{"formula": "Fm-3m Co2MnSi(110) on P-43m Cu3NbSe4(110)", "xc": "r²SCAN+rVV10", "shortest interatomic distance across the interface [Å]": 2.29, "interface dipole (ID) [eV]": 0.61}
{"formula": "rhombohedral alumina(0001)/bismuth selenide (0001) junction", "xc": "r²SCAN+rVV10", "interface separation energy [J/m^2]": 0.40, "shortest interatomic distance across the interface [Å]": 2.73, "interface dipole (ID) [eV]": 0.40}
{"formula": "copper monotelluride (001)/cubic carbon(100) junction", "xc": "r²SCAN+rVV10", "remark": "this method failed a lab check: work of separation", "interface separation energy [J/m^2]": 0.35}
{"formula": "trititanium aluminide (10-10)/tantalum arsenide (001) junction", "xc": "r²SCAN+rVV10", "shortest interatomic distance across the interface [Å]": 2.50, "contact potential difference [eV]": -0.68}
{"formula": "AlGaAs₂(112) [zincblende (110)]/HgCdTe₂(100) [zincblende (110)] interface", "xc": "r²SCAN+rVV10 with HSE06 band edges", "valence band discontinuity ΔEv (positive if higher in AlGaAs₂) [eV]": -0.05, "conduction band discontinuity ΔEc (positive if higher in AlGaAs₂) [eV]": 1.27}
{"formula": "film of Sc₅Si₃ on silicon(111), with Se segregated at the interface", "xc": "DFT (r2SCAN)", "interfacial energy [J/m^2]": -0.06}
{"formula": "TaRuSb(110)/zinc tin antimonide (110) junction", "xc": "r²SCAN+rVV10", "interface separation energy [J/m^2]": 2.28, "shortest interatomic distance across the interface [Å]": 2.65, "interface dipole (ID) [eV]": -0.02}
{"formula": "fcc cobalt(110)/zinc ferrite (110) junction", "xc": "r²SCAN+rVV10", "shortest interatomic distance across the interface [Å]": 1.83, "interface dipole (ID) [eV]": -0.35}